Computed values

Calculations on the Mg-decorated Σ7(321)/[-111] STGB in fcc-Ir (solute in place of Ir, solute density per area 1.21 nm⁻²) with PBEsol + Landauer transport (remark: the same calculation in r2SCAN missed its lab check on pure metals' clean boundaries; may not be converged) yield a specific resistance added to the clean boundary's of 0.035 fΩ m², a specific resistance of 0.759 fΩ m², a mean electron reflection probability of 60.5 % and a Landauer conductance per area of 0.7974 ×10¹⁵ S/m².

Calculations on Mo at the Σ3 (112)[1-10] symmetric tilt grain boundary (coherent twin) in bcc W (substituting for W, 2.71 solute atoms per nm²) with LAK + Landauer transport (remark: the same calculation in r2SCAN missed its lab check on pure metals' clean boundaries; may not be converged) yield a specific resistance added to the clean boundary's of 0 fΩ m², a specific resistance of 1.10 fΩ m², a mean electron reflection probability of 44.6 % and a Landauer conductance per area of 0.4050 ×10¹⁵ S/m².

With r2SCAN + Landauer transport, we obtain for the fcc Cu Σ13 (510)[001] symmetric tilt GB with N at the boundary (solute in interstitial positions, 3.07 per nm² of boundary area) (remark: this method missed its lab check on pure metals' clean boundaries; may not be converged) a specific resistance added to the clean boundary's of 0.408 fΩ m², a specific resistance of 0.520 fΩ m², a mean electron reflection probability of 37.0 % and a Landauer conductance per area of 0.7114 ×10¹⁵ S/m².

Calculations on the Σ7 (321) symmetric tilt boundary about [-111] in CsCl-type RuAl with manganese in place of ruthenium (3.0 solute atoms/nm²) with LDA + Landauer transport (remark: the same calculation in r2SCAN missed its lab check on pure metals' clean boundaries; what a magnetic solute adds depends strongly on the functional; may not be converged) yield a specific resistance added to the clean boundary's of 0.23 fΩ m², a specific resistance of 1.29 fΩ m², a mean electron reflection probability of 63.9 % and a Landauer conductance per area of 0.4940 ×10¹⁵ S/m².

Calculations on manganese at a Σ3 (112)[1-10] symmetrical tilt grain boundary in face-centered cubic rhodium (solute in place of Rh, solute density per area 1.41 nm⁻²) with LDA + Landauer transport (remark: the same calculation in r2SCAN missed its lab check on pure metals' clean boundaries; the solute hardly binds there; the solute's site lies off the boundary plane; what a magnetic solute adds depends strongly on the functional; may not be converged) yield a specific resistance added to the clean boundary's of 0.036 fΩ m², a specific resistance of 0.421 fΩ m², a mean electron reflection probability of 49.1 % and a Landauer conductance per area of 1.169 ×10¹⁵ S/m².

With r2SCAN + Landauer transport, we obtain for intergranular Co in hcp Ru (Σ7 (0001) twist boundary) (solute in place of Ru, solute density per area 0.75 nm⁻²) (remark: this method missed its lab check on pure metals' clean boundaries; what a magnetic solute adds depends strongly on the functional; the functionals differ on the solute's moment; may not be converged) a specific resistance added to the clean boundary's of 0 fΩ m², a specific resistance of 0.627 fΩ m², a mean electron reflection probability of 51.4 % and a Landauer conductance per area of 0.8193 ×10¹⁵ S/m².